compound; space group; case; method; remark; γ_surf [J m-2]
CoCuSi2(010) surface; No. 26; film thickness 16.9 Å; PBEsol; -; 1.9
Te8Se(100) surface; No. 5; film thickness 11.1 Å; LDA; doubtful: it includes the strain energy of another functional's geometry; 0.3
IrPt(010) surface; No. 59; film thickness 5.8 Å; r2SCAN; doubtful: it includes the strain energy of another functional's geometry; 2.6
copper indium oxide(11-20) surface; No. 156; film thickness 5.1 Å; r2SCAN+SOC; doubtful: it includes the strain energy of another functional's geometry; 0.8
Cu2Al3(0001) surface; No. 164; film thickness 10.1 Å; PBE; -; 1.2
PtCuAl3(11-20) surface; No. 156; film thickness 4.2 Å; PET-MAD-S 1.6 (machine-learned potential); -; 1.4
LuAu2In(110) surface; No. 225; film thickness 4.9 Å; PBEsol; doubtful: it includes the strain energy of another functional's geometry; 1.3
rhombohedral indium(III) oxide(0001) surface; -; film thickness 12.1 Å; rVV10; doubtful: it includes the strain energy of another functional's geometry; 1.5